Simulation summary

AK13 predicts that trigonal SrAl2Ge2O8 (space group P-3) (remark: doubtful) has a reciprocal of the direction-averaged inverse hole effective mass of 8.302 m0.

PBEsol gives TaNbCo4Al6 (space group I4/mmm) (-0.5% biaxial strain in the (100) plane) (remark: without LO-TO splitting) a top zone-centre optical mode of 399 cm⁻¹.

HSE06 predicts that cubic YGdAl4 (space group F-43m) has a net magnetization of 1.29 μB per atom.

BEEF-vdW predicts that hexagonal Ba2Rh (space group P6_3mc) has a density of electronic states g(E) within roughly 0.2 eV on either side of the Fermi level of 0.702 states/eV per atom.

GW (G0W0 from HSE06) gives cubic InGa3P4 (space group P-43m) (cell parameters taken from InGa3As4) a computed direct gap Eg,dir of 1.520 eV.

PBEsol gives tetragonal Cs2RhClBr5 (space group I4mm) a shear sound speed (polycrystalline) of 1.066 km s⁻¹ and an elastic-constant Debye temperature TD of 112.2 K.

r²SCAN+SOC gives Cs2TlCl3 (space group Immm) (remark: doubtful) a reciprocal of the direction-averaged inverse hole effective mass of 1.456 m0.

r2SCAN predicts that rhombohedral LiAgPb2I6 (space group R3) (2 GPa) (remark: without LO-TO splitting) has a top zone-centre optical mode of 218 cm⁻¹.

PBEsol predicts that monoclinic La2Ba2S3OCl2 (space group Pm) has a volume per atom of 32.0 A^3/atom.

PBEsol+D3(BJ) predicts that orthorhombic Ba2MgInZn2Ga4 (space group C222) (under biaxial strain of -1.5% in the (001) plane, other dimensions fixed) has a computed band gap of 0.00 eV.

PBEsol gives Al6N5As (space group P31m) a ΔHf of -1.15 eV atom⁻¹.

LDA (VWN) predicts that tetragonal V2Te (space group P4/nmm) has a density of electronic states g(E) within roughly 0.2 eV on either side of the Fermi level of 0.906 states/eV per atom.

SOGGA gives argyrodite Li6PO5Br a volume per atom of 10.8 A^3/atom.

AM05 gives TaVCu6Zn4 (space group I4/mmm) (remark: doubtful: it includes the strain energy of another functional's geometry) a ΔHf of -0.03 eV atom⁻¹.

MACE-MPA-0+D3(BJ) (machine-learned potential) predicts that tetragonal CuMn2InS4 (space group I-42m) has a ΔHf of -0.62 eV atom⁻¹.

r²SCAN+SOC gives hexagonal Mg3Sc (space group P6_3/mmc) a volume per atom of 22.8 A^3/atom.